Simulation summary

wurtzite GaN (space group P63mc), B on Ga's site next to P on N's site, charge +1, spin 1/2, about Cs symmetry, nucleus: B with 3 N at 1.57 to 1.58 Å and 1 P at 2.15 Å, part of the defect, 2.15 Å from the atom with the most spin; r²SCAN on HSE06 geometries (remark: this charge is never the stable one; in a test radical the isotropic part was over 25% off the all-electron value); isotropic ¹¹B hyperfine coupling constant -20.0 MHz; dipolar hyperfine coupling T of ¹¹B (A∥ = a_iso + 2T) 3.49 MHz
c-boron nitride, (Si_{B}–V_{B}) defect complex, charge 0, spin 1, about Cs symmetry, nucleus: B with 4 N at 1.51 to 1.58 Å, 4.1 Å from the atom with the most spin, mean of 2 alike; HSE06 (remark: in a test radical the isotropic part was over 25% off the all-electron value); isotropic ¹¹B hyperfine coupling constant -6.49 MHz; dipolar hyperfine coupling T of ¹¹B (A∥ = a_iso + 2T) 1.26 MHz